Calculated properties

K$_{6}$AlO$_{3}$ [No. 2] | r²SCAN | ρ: 1.46 g/cm3 | E$_{coh}$: 3.21 eV per atom | density of states at the Fermi energy: 0.23 per eV per atom
PtBe2 [Fddd] | r²SCAN | V/N: 10.4 Å³/atom